When an ordered monolayer of the alcohol C8H18O (R-OH → RO* + ½ H2, R = octyl) on clean RuAl(110) surface (molecules packed at 3.19 per nm², 2 to a cell) is calculated with optB88-vdW on rev-vdW-DF2 geometries (remark: not checked against measurements; r2SCAN+rVV10's magnetism here may be an artefact; noisy by about 0.05 eV), the work function of the uncoated surface is 4.92 eV.